[HSE06] HfVO4 (P2/c, monoclinic), temperature: 300: HSE06-BTE ratio of four-phonon to total scattering for heat-conducting modes at room temperature = 3.4 %, thermal-conductivity-weighted median phonon mean free path at room temperature from HSE06 BTE calculations = 41.2 nm
[HSE06] BaY2MgO5 (Pnma, orthorhombic): calculated direct band gap = 5.04 eV, calculated electronic band gap Eg with SOC included = 5.04 eV, mass density = 5.63 g cm⁻³, energy above the convex hull of competing phases = 27 meV atom⁻¹
[r2SCAN] zeta-Mn2N (Pbcn): incompressibility = 111 GPa
[r2SCAN] La3B2N4 (Immm): elastic shear modulus = 78.6 GPa, modulus of elasticity = 199 GPa